DFT results

compound & system & functional & remark & result \\
\hline
OH-terminated α-cristobalite SiO₂(101) with 4.9 OH nm⁻² as single silanols & reaction O-H* + BCl3 + NH3 → O-BCl2* + NH3·HCl (first ligand exchange), 1.63 nm² surface cell & r²SCAN+rVV10 & the saddle covers only a later part of the step; so low a frequency is only rough & imaginary wavenumber of the transition state (lower limit) 33 cm-1 \\
non-crystalline Si₂N₂O with functional groups at areal densities of 1.7 nm⁻² (NH₂), 3.4 nm⁻² (OH) and 3.4 nm⁻² (NH) & etch step (*NH)2(*O)Si(OH) + HCl(g) → (*NH)2SiCl(OH) + *OH (HCl breaking the Si-O back bond), Si center, neighbors before reaction O (1.62 Å), O (1.66 Å), N (1.70 Å) and N (1.73 Å), scission of the 1.66 Å bond, 1.18 nm² cell & r²SCAN+rVV10 & one patch of a glass that a learned potential made; one site of one small amorphous model; the saddle covers only a later part of the step; the surface is metastable, as it has a lower form; so low a frequency is only rough & lower bound for the imaginary wavenumber at the transition state 96 cm-1 \\
dimerized Si(100)-(2×1) with one terminal Si-F bond per dimer atom & etch step (*Si)2SiF2 + Cl2(g) → (*Si)SiClF2 + *SiCl (Cl2 breaking the Si-Si back bond; once the site has reacted with 1 F2), 1.18 nm² supercell & r²SCAN+rVV10 & so low a frequency is only rough & lower bound for the imaginary wavenumber at the transition state 68 cm-1 \\
clean AlN(11-20) & reaction Ga(C2H5)3(g) → Ga(C2H5)2* + C2H5* (dissociative adsorption; Ga(C2H5)2 goes to the N atom and C2H5 to the Al atom) at two bonded surface atoms (bare Al and bare N), 1.07 nm² cell & r²SCAN+rVV10 & so low a frequency is only rough & imaginary wavenumber of the transition state (lower limit) 48 cm-1 \\
CaF₂(111) surface & ligand transfer F* + Sn(acac)2 → acac* + SnF(acac), which hands acac to a top Ca atom (originally bonded to 7 F), surface unit cell of 1.52 nm² & r²SCAN+rVV10 & - & lower bound on the imaginary-mode wavenumber of the transition state 38 cm-1 \\
β-Si₃N₄(0001) terminated with 6.0 NH₂ and 6.0 NH groups per nm² & reaction N-H* + TiCp(NMe2)3 → N-Ti(C5H5)(NMe2)2* + HNMe2 (first ligand exchange), 1.50 nm² surface cell & r²SCAN+rVV10 & so low a frequency is only rough & imaginary wavenumber of the transition state (lower limit) 164 cm-1 \\
OH-terminated amorphous InGaZnO₄ (6.9 OH nm⁻²) & reaction OH* + MeOH → OMe* + H2O (surface group's replacement), 1.16 nm² surface cell & r²SCAN+rVV10 & one patch of a glass that a learned potential made; so low a frequency is only rough & imaginary wavenumber of the transition state (lower limit) 99 cm-1 \\
clean GaAs(110) & etch step (*As)2(*AsH)GaF → the surface without it + GaF(g) (GaF leaving; once the site has reacted with 1 HF), 1.35 nm² supercell & r²SCAN+rVV10 & a structure isn't fully relaxed; it's only for a move to another site; the saddle may be that of another motion; so low a frequency is only rough & lower bound for the imaginary wavenumber at the transition state 124 cm-1 \\